DFT results

When Co migration by the vacancy mechanism in Ir (space group Fm-3m) (on Ir's site, paired with a vacancy of Ir) is calculated with PBEsol on r2SCAN geometries, the magnetic moment of Co (in the lowest state) is 0.0 μB.